First-principles data

We ran harmonic transition-state theory on optB88-vdW//rev-vdW-DF2 on H2* dissociation to 2 H* on Mo(110) pre-covered with 10.7 F atoms/nm² (simulation cell of 1.12 nm² in the surface plane) (remark: the same calculation in rev-vdW-DF2 missed its lab check on clean surfaces' barriers; the layer has a lower arrangement that the search missed) and found that its log10 of the reverse rate constant in s⁻¹ at 300 °C, per site at unit coverages is 3.9 and its log10 of the reactive sticking coefficient at 300 °C, neglecting site blocking by the layer is -2.5.

We ran harmonic transition-state theory on r²SCAN+rVV10//rev-vdW-DF2 on the dissociation step *COH → *OH + *C on the Si-terminated (10-12) facet of TaSi2 (remark: the same calculation in rev-vdW-DF2 missed its lab check on barriers; the surface itself rearranges) and found that its log10 of the reverse rate constant in s⁻¹ at 300 °C, per site at unit coverages is -3.1.

When the elementary step *SiBr2Cl2 → *SiBr2Cl + *Cl on the Si/Ti-terminated (131) facet of TiSi2 (C54 structure, a < b < c) is calculated with harmonic transition-state theory on RPBE//rev-vdW-DF2 (remark: it probably has a faster way to split), the log10 of the reverse rate constant in s⁻¹ at 300 °C, per site at unit coverages is -9.4 and the log10 of the probability of reaction per surface impingement from the gas at 300 °C is -6.0.

We ran harmonic transition-state theory on r²SCAN+rVV10//rev-vdW-DF2 on bond cleavage in Ta(NH2)Br4* yielding Ta(NH2)Br3* + Br* on ε-TaN(10-11) terminated by N atoms (remark: the same calculation in rev-vdW-DF2 missed its lab check on barriers; no saddle, as the path falls straight to the products; a reactant or product has no intact minimum) and found that its log10 of the reverse rate constant in s⁻¹ at 300 °C, per site at unit coverages is -4.3.